| Formula | Case | Theory | Remark | Result |
|---|---|---|---|---|
| CoCp(CO)2 adsorbed on amorphous SiO2 with 4.1 OH per nm² | molecularly adsorbed at 0.69 per nm² | HSE06-D3//r2SCAN+rVV10 | the same calculation in r2SCAN+rVV10 missed its lab check; one small patch, and a learned potential made the glass; the surface is metastable, as it has a lower form | adsorbate binding energy Eb (more negative = stronger binding) -0.94 eV |
| (3-dimethylaminopropyl)dimethylindium adsorbed on fluorinated bixbyite In2O3(111), with 10.1 F per nm² | molecularly adsorbed at 0.56 per nm² | r2SCAN+rVV10 | not checked against measurements; partly dissociated, with a bond stretched by over 18%; one of several forms of this termination; a bond of the surface opens | adsorbate binding energy Eb (more negative = stronger binding) -2.43 eV |
| AlMe2Cl adsorbed on GaAs(100)-(2×2), ending in As-S pairs | coverage 0.78 per nm², intact | rev-vdW-DF2//r2SCAN+rVV10 | not checked against measurements; counts from the monomer, though the vapour can be largely dimers | adsorbate binding energy Eb (more negative = stronger binding) -1.16 eV |
| ZrCl4 adsorbed on silicon (100)-(2×1) terminated with one F per dimer atom | molecularly adsorbed at 0.85 per nm² | r2SCAN+rVV10 | not checked against measurements; at best metastable, as a reacted form is lower in r2SCAN+rVV10 | adsorbate binding energy Eb (more negative = stronger binding) -0.68 eV |
| SiCl4 adsorption complex on hydroxylated α-Al2O3(0001) (5.1 terminal OH/nm², 5.1 bridging OH/nm²) | molecularly adsorbed at 0.73 per nm² | ωB97M-V//r2SCAN+rVV10 | not checked against measurements; at best metastable, as a reacted form is lower in r2SCAN+rVV10 | adsorbate binding energy Eb (more negative = stronger binding) -0.45 eV |
| Al(acac)I2(ads) on NiAl(110) terminated by a mixed Al/Ni layer | acac: acetylacetonate | r2SCAN+rVV10//rev-vdW-DF2 | the same calculation in rev-vdW-DF2 missed its lab check | adsorption energy ΔE_ads (exothermic negative) -1.36 eV; formation energy relative to Al(s), CH4(g), H2O(g), HI(g) and H2(g) 0.51 eV |
| SiH3CH3 on Cu(111) | - | r2SCAN+rVV10//rev-vdW-DF2 | the same calculation in rev-vdW-DF2 missed its lab check | adsorption energy ΔE_ads (exothermic negative) -0.75 eV; reaction energy to form it from the gases CH4, SiH4 and H2 -0.49 eV |
| Si2H6 adsorbate on Ru(0001) precovered with acetylacetonate (acac) at an areal density of 1.9 nm⁻² | 1.59 nm² cell, acac: acetylacetonate | RPBE//rev-vdW-DF2 | the same calculation in rev-vdW-DF2 missed its lab check on clean surfaces; an adsorbate has partly split; it may split as it lands | adsorption energy ΔE_ads (exothermic negative) -3.16 eV |